Computed values

Within RPBE//rev-vdW-DF2, the reaction CHNH2* → NH2* + CH* on Si-terminated PtSi(011) (axes b < a < c) is found to have an activation barrier from the adsorbed reactant of 1.32 eV.
Within DFT-r2SCAN, substitutional H_O in the a-HfO2-based stack between TiN(001) electrodes, O excess 5.2 nm⁻² (interface #1, 9.5 Å from the electrode's outermost atomic layer, in amorphous HfO2, CN = 4 (Hf), 8.6×10¹³/cm²) (remark: one site in one model; includes a wider rearrangement of the stack; not checked against measurements) is found to have a formation energy at the electrode's Fermi level (against H2 molecules and O2 molecules) of 4.29 eV.
A Cl atom (in Cl4Mo; bonded to Mo, and to 2 Ni of the surface) of reacted MoCl5 (split into Cl4Mo (on Ni and Si) and Cl (on Si)) on bare NiSi(010), in the setting Pnma, whose b is the shortest axis (coverage 0.89 per nm²) was studied in r2SCAN on r2SCAN+rVV10 geometries (remark: the thin slab distorts; the surface is metastable, as it has a lower form; other products may be lower), where its Bader charge of Cl (ground state) equals -0.58 e, its Bader charge of Cl (with the core hole, counting its charge) equals -0.04 e and its adsorbate's gain of Bader electrons with the core hole (which overstates the charge transfer) equals 0.62.
the unimolecular decomposition CHBrI⁻ → I⁻ + CHBr in vacuum was studied in ωB97M-V//ωB97X-D3(BJ) (remark: not checked against measurements; a ground state's spin is unsure), where its dissociation energy at 0 K equals 1.17 eV.
the hcp Ru(0001) / 4 atomic planes of CsCl-type NiAl(110) / hcp Ru(0001) junction (bottom layer first, 13, 7 and 13 surface cells matched in that order, strain at most 1.5%, close-packed rows parallel) was studied in DFT-r2SCAN (remark: an idealized interface), where its interlayer spacing (between the lower Ru and the NiAl) equals 2.19 Å, its shortest Ru-Al distance (between the lower Ru and the NiAl) equals 2.53 Å and its shortest Ru-Ni distance (between the lower Ru and the NiAl) equals 2.56 Å.
Within rev-vdW-DF2, atomic Cl adsorbed on bare Mo(110) (coverage 0.89 per nm²) (remark: the same calculation in r2SCAN+rVV10 missed its lab check) is found to have an adsorption energy (negative if bound) of -4.43 eV and an adsorption energy (against half a free Cl2 molecule) of -3.01 eV.
Within RPBE//r2SCAN+rVV10, the reaction O-H* + SiH2I2 → O-SiH2I* + HI (first ligand exchange) on hydroxylated α-Al2O3(0001) with 15.3 bridging OH/nm² (surface supercell of 1.37 nm²) (remark: not checked against measurements) is found to have an adsorption energy before reaction (negative if bound) of 0.46 eV, a reaction energy (from the separated reactants to the separated products) of 0.43 eV and a reaction energy (from the separated reactants to the separated products, at the best site found) of 0.24 eV.
Within ωB97M-V//ωB97X-D3(BJ), gaseous Mo(allyl)(CO)2 (name: (allyl)dicarbonylmolybdenum) (remark: a ground state's spin is unsure) is found to have a Mo 4d share of the orbital emptied by vertical ionization of 72 %, a O 2p share of the orbital emptied by vertical ionization of 12 %, a C 2p share of the orbital emptied by vertical ionization of 12 % and a root-mean-square radius of the orbital emptied by vertical ionization of 1.6 Å.